DFT results

- cinnabar-type cadmium telluride, +3.6% [112̄0]/[0001] shear strain: HSE12s threshold energy for strong absorption (10 per micrometer) 2.887 eV, reflectance (589 nm) 31.72 %, refractive index at 589 nm 3.559, absorption index k at 589 nm 0.254, refractive index at 193 nm 1.493, absorption index k at 193 nm 2.422 [expt.: unstrained CdTe (F-43m): refractive index = 2.69 (single crystal, typical value)]
- Pb₂AlTaO₆ (space group P4/mmm, tetragonal), using the Pb₂FeTaO₆ cell parameters: GW (G0W0 from HSE06) threshold energy for strong absorption (10 per micrometer) 4.843 eV, reflectance (589 nm) 16.25 %, refractive index at 589 nm 2.351, absorption index k at 589 nm 0.000, refractive index at 193 nm 3.225, absorption index k at 193 nm 1.875
- C₃H₃BrO₂ (space group Cmc2₁, orthorhombic), 2 GPa: r2SCAN+D3(BJ) threshold energy for strong absorption (10 per micrometer) 3.052 eV, reflectance (589 nm) 12.88 %, refractive index at 589 nm 2.120, absorption index k at 589 nm 0.000, refractive index at 193 nm 1.817, absorption index k at 193 nm 0.871
- Cs₂AgSbF₆ (space group Fm3̄m, cubic): PBE0 threshold energy for strong absorption (10 per micrometer) 5.076 eV, reflectance (589 nm) 6.333 %, refractive index at 589 nm 1.673, absorption index k at 589 nm 0.000, refractive index at 193 nm 1.805, absorption index k at 193 nm 0.763
- CuAlTiSe₄ (space group I4̄, tetragonal): r²SCAN threshold energy for strong absorption (10 per micrometer) 1.559 eV, reflectance (589 nm) 35.06 %, refractive index at 589 nm 3.176, absorption index k at 589 nm 1.458, refractive index at 193 nm 1.766, absorption index k at 193 nm 1.395
- CuHg₂AlTe₄ (space group Pmn2₁, orthorhombic), -1% [100] uniaxial strain: GW (G0W0 from HSE06) threshold energy for strong absorption (10 per micrometer) 2.228 eV, reflectance (589 nm) 32.27 %, refractive index at 589 nm 3.599, absorption index k at 589 nm 0.322, refractive index at 193 nm 1.777, absorption index k at 193 nm 2.284
- InGa₃AsSb₃ (space group Amm2, orthorhombic): HSE threshold energy for strong absorption (10 per micrometer) 1.826 eV, reflectance (589 nm) 41.18 %, refractive index at 589 nm 4.326, refractive index at 193 nm 1.085, absorption index k at 193 nm 2.617
- LiBi₂NbO₆ (space group R3, rhombohedral), R3 ordering, 71% unlike pairs: HSE12s (remark: doubtful: a label or description may not fit the structure that was computed) threshold energy for strong absorption (10 per micrometer) 4.362 eV, reflectance (589 nm) 18.25 %, refractive index at 589 nm 2.492, absorption index k at 589 nm 0.000, refractive index at 193 nm 2.709, absorption index k at 193 nm 1.722
- cation-ordered rock-salt lithium orthoniobate: GGA-PBEsol threshold energy for strong absorption (10 per micrometer) 4.500 eV, reflectance (589 nm) 14.61 %, refractive index at 589 nm 2.238, absorption index k at 589 nm 0.000, refractive index at 193 nm 1.756, absorption index k at 193 nm 1.020
- calcium hydride fluoride (space group P4̄3m, cubic): SCAN+rVV10 threshold energy for strong absorption (10 per micrometer) 4.159 eV, reflectance (589 nm) 7.076 %, refractive index at 589 nm 1.725, absorption index k at 589 nm 0.000, refractive index at 193 nm 2.003, absorption index k at 193 nm 0.314
- NaN3 (space group C2/m): r²SCAN threshold energy for strong absorption (10 per micrometer) 5.181 eV, reflectance (589 nm) 8.840 %, refractive index at 589 nm 1.846, absorption index k at 589 nm 0.000, refractive index at 193 nm 1.473, absorption index k at 193 nm 2.734 [expt.: NaN3 (R-3m): refractive index = 1.52 (along c)]
- Mg₂SiS₄ (space group P3̄m1, trigonal): HSE threshold energy for strong absorption (10 per micrometer) 5.167 eV, reflectance (589 nm) 14.63 %, refractive index at 589 nm 2.239, absorption index k at 589 nm 0.000, refractive index at 193 nm 3.035, absorption index k at 193 nm 0.976
- Ga3AlSe3S (space group P3m1): rMGGAC threshold energy for strong absorption (10 per micrometer) 3.582 eV, reflectance (589 nm) 19.95 %, refractive index at 589 nm 2.615, absorption index k at 589 nm 0.000, refractive index at 193 nm 2.477, absorption index k at 193 nm 2.332
- LiCa2AgCl6 (space group R3): r²SCAN threshold energy for strong absorption (10 per micrometer) 5.672 eV, reflectance (589 nm) 8.114 %, refractive index at 589 nm 1.797, absorption index k at 589 nm 0.000, refractive index at 193 nm 2.230, absorption index k at 193 nm 0.275
- TaReTe₄ (space group Pmma, orthorhombic): TASK threshold energy for strong absorption (10 per micrometer) 1.175 eV, reflectance (589 nm) 38.44 %, refractive index at 589 nm 4.032, absorption index k at 589 nm 0.935, refractive index at 193 nm 1.682, absorption index k at 193 nm 2.207
- Zn₂Cd₂S₃Se (space group Pmm2, orthorhombic): r²SCAN threshold energy for strong absorption (10 per micrometer) 3.343 eV, reflectance (589 nm) 20.83 %, refractive index at 589 nm 2.656, absorption index k at 589 nm 0.230, refractive index at 193 nm 2.229, absorption index k at 193 nm 2.087